{"compound": "Cu2CoSnS4", "space_group": "I-42m", "method": "r2SCAN meta-GGA", "energy of formation [eV per atom]": -0.5}
{"compound": "Rb3CeBi2Se6", "space_group": "C2/m", "method": "r2SCAN+rVV10", "energy of formation [eV per atom]": -1.3}
{"compound": "Ba2MgAg3", "space_group": "Fmmm", "method": "r2SCAN meta-GGA", "energy of formation [eV per atom]": -0.2}
{"compound": "LiSrLuS3", "space_group": "C2/m", "method": "r2SCAN meta-GGA", "energy of formation [eV per atom]": -2.2}
{"compound": "K2Sm2USe6", "space_group": "C2/m", "method": "r2SCAN+rVV10", "energy of formation [eV per atom]": -1.9}
{"compound": "Li4Cr3V3O12", "space_group": "P-1", "method": "r2SCAN+U", "energy of formation [eV per atom]": -2.4}
{"compound": "YZrCo4", "space_group": "F-43m", "method": "r2SCAN meta-GGA", "energy of formation [eV per atom]": -0.1}
{"compound": "La6PtTe5", "space_group": "C2/m", "method": "r2SCAN+rVV10", "energy of formation [eV per atom]": -1.7}
{"compound": "Ba2NiRhSn4", "space_group": "Amm2", "method": "r2SCAN meta-GGA", "energy of formation [eV per atom]": -0.6}
{"compound": "MgCo2Si", "space_group": "P4/mmm", "method": "r2SCAN meta-GGA", "energy of formation [eV per atom]": -0.2}
{"compound": "BaPdTe", "space_group": "P63/mmc", "method": "r2SCAN+rVV10", "energy of formation [eV per atom]": -1.4}
{"compound": "SrAuAl", "space_group": "P4/nmm", "method": "r2SCAN meta-GGA", "energy of formation [eV per atom]": -0.7}
{"compound": "C30H48O", "space_group": "P1", "method": "r2SCAN+rVV10", "energy of formation [eV per atom]": -0.1}
{"compound": "AgMnS2", "space_group": "P63/mmc", "method": "r2SCAN meta-GGA", "energy of formation [eV per atom]": -0.6}
{"compound": "Bi3PS3", "space_group": "P21/m", "method": "r2SCAN+rVV10", "energy of formation [eV per atom]": -0.3}
{"compound": "PbN2Br2", "space_group": "C2/m", "method": "r2SCAN+rVV10", "energy of formation [eV per atom]": -0.6}